Ge5Te4I (R-3m) by r²SCAN+rVV10 => net moment 0.0 μB/atom
rubidium iron telluride (RbFe3Te3) (P2_1/m, monoclinic) by r2SCAN meta-GGA => net moment 1.1 μB/atom
BaTiOF4 (Pc) by r²SCANh => net moment 0.0 μB/atom
zinc selenide (Zn11Se10) (P-4m2, tetragonal) by r²SCAN+rVV10 => net moment 0.0 μB/atom
Ag2CdSiS4 (I-42m) by r2SCAN meta-GGA => net moment 0.0 μB/atom
Hg4Sb2ONF12 (F-43m) by r²SCAN+rVV10 => net moment 0.0 μB/atom
Ti5In3 intermetallic (P6_3/mcm, hexagonal) by r2SCAN meta-GGA => net moment 0.0 μB/atom
Ag4Zn (Pnma) by r2SCAN meta-GGA => net moment 0.0 μB/atom
Heusler ScPd2Al (Fm-3m) by r2SCAN meta-GGA => net moment 0.0 μB/atom
Cs2P4O11 (P2_12_12, orthorhombic) by HSE06 hybrid DFT => net moment 0.0 μB/atom
CaPd2In intermetallic (Fm-3m, cubic) by r2SCAN meta-GGA => net moment 0.0 μB/atom
Sc3Pd (Cmcm) by r2SCAN meta-GGA (remark: the magnetic order is undecided) => net moment 0.4 μB/atom